First-principles data

r2SCAN gives Mg₂(PO₄)Cl in Pna2₁ (remark: signs depend on the cell's orientation) an electrooptic constant r13 of -0.03 pm/V. HSE06 + SOC gives mobile holes (h⁺) in löllingite (FeAs₂) a Seebeck coefficient at 300 K and a carrier concentration of 1e+21 cm⁻³ of 82 μV/K. r2SCAN + SOC gives Co₂Ni₃Rh₂ in C2/m a magnetocrystalline anisotropy constant of 0.32 MJ/m³, an E_MAE of 0.033 meV per magnetic atom, a μ₀H_K of 0.70 T, a magnetic hardness parameter κ of 0.55 and a theoretical (BH)_max of 258 kJ/m³. r2SCAN+rVV10 shifted to the HSE06 gap gives Fr₂PdPo₂ in Immm a RI at 589 nm of 2.86. r2SCAN gives Sc₆RuGe₂ in P-62m a Curie temp. of 29 K. r2SCAN gives LaPtCuSn₂ in I-4m2 an electric field gradient V_zz at Pt of -4.13 ×10²¹ V/m² and an electric field gradient asymmetry η at the platinum nucleus of 0.00. r2SCAN+rVV10 and r2SCAN predicts that Al2SeS2 in I41md has an effective mass of the hole polaron of 4.0 m_0. r2SCAN gives SrPt₄Bi in F-43m an electric field gradient V_zz at Pt of -23.4 ×10²¹ V/m² and an electric field gradient asymmetry η at the platinum nucleus of 0.00.